V2O3F (Imma, #74) by r2SCAN+U => rms displacement at 298 K (F, a) 0.073 Å, rms displacement at 298 K (F, b) 0.098 Å, rms displacement at 298 K (F, c) 0.081 Å